{"compound": "ordered Hf₀.₅Zr₀.₅O₂", "space_group": "Pc", "system": "Ga–Sr complex (Ga_Hf–Sr_Hf), polar orthorhombic phase, Hf and Zr in alternate (001) planes, charge -3, atom: Sr with 8 O at 2.34 to 3.10 Å, part of the defect", "method": "PBEsol ΔSCF on r2SCAN geometries", "remark": "such values missed their lab check, which had only other elements", "core-level Sr 3d binding-energy shift (relative to Sr on Hf's site at charge -2) [eV]": 0.15}